Simulation summary

Compound; System; Functional; Remark; ¹⁷O C_Q [MHz]
a-GaZnO (Ga:Zn = 5:1); "O atom (bonded to 3 Ga; 2.73 Å from the defect) at an O vacancy holding one H (charge +1; as H on metal; the missing O was bonded to 2 Ga and 1 Zn; nearest metals Ga at 1.7 Å, Zn at 2.0 Å, Ga at 2.5 Å, Ga at 2.8 Å and Ga at 3.2 Å)"; LAK on r2SCAN geometries; "such values missed their lab check; a learned potential made the glass"; 5.46